First-principles data

Zr3RhCu2 [Cmmm] was studied in r²SCAN, where its absorptive part of the interband relative permittivity at 3 eV equals 8.9 and its absorptive part of the interband relative permittivity at 5 eV equals 11.
Within r2SCAN+rVV10, Fr2NaSb [P63/mmc] is found to have a ΔE_hull of 0.0 meV/atom, a density of 5.21 g/cm3 and a formation energy with SOC of -0.523 eV/atom.
Y2ScRu5B2 [P4/mbm] was studied in r²SCAN, where its L* (CIELAB colour) equals 71, its a* (CIELAB colour) equals 10, its CIE 1976 b* coordinate equals 1 and its CIELAB chroma equals 10.
C10H8N2O8 [P21/c] was studied in r2SCAN+rVV10, where its single-crystal elastic constant C11 equals 39.7 GPa, its single-crystal elastic constant C12 equals 30.8 GPa, its single-crystal elastic constant C13 equals 15.7 GPa, its single-crystal elastic constant C22 equals 59.9 GPa, its single-crystal elastic constant C23 equals 12.0 GPa and its single-crystal elastic constant C33 equals 30.8 GPa.
CsSmMgTe3 [Cmcm] was studied in r2SCAN+rVV10 shifted to the HSE06 gap, where its refractive index na at 589 nm equals 2.82, its refractive index for 589 nm light polarised parallel to the b-axis equals 2.53 and its refractive index along the c axis at 589 nm equals 2.70.
Zr2TaRu [Imm2] was studied in r²SCAN, where its bulk resistivity times mean free path along the axis where the product is largest equals 21.2 ×10⁻¹⁶ Ω m².
Within r2SCAN+U, Li5Ni4FeO10 [C2/m] is found to have a 300 K effective density of valence-band states NV of 5.6e+19 cm⁻³, a separation of the two highest valence bands in the VBM spin channel of 0.02 eV and an energy spacing ΔE between the α- and β-spin valence-band tops of 0.83 eV.
Au5Bi2Sb2 [C2/m] was studied in r2SCAN+rVV10, where its absorptive part of the interband relative permittivity at 0.5 eV equals 101, its absorptive part of the interband relative permittivity at 0.75 eV equals 64, its absorptive part of the interband relative permittivity at 1 eV equals 54, its absorptive part of the interband relative permittivity at 1.25 eV equals 54, its absorptive part of the interband relative permittivity at 1.5 eV equals 37 and its absorptive part of the interband relative permittivity at 2 eV equals 22.